Simulation summary

[rMS-RPBEl] hexagonal Ru6ZnGaSn4 (P6/mmm, hexagonal) (remark: doubtful: it includes the strain energy of another functional's geometry): heat of formation = 0.07 eV/atom
[rVV10] orthorhombic NbWMo2Se8 (Pmm2, orthorhombic) (remark: without LO-TO splitting): highest optical phonon frequency at Γ = 310 cm-1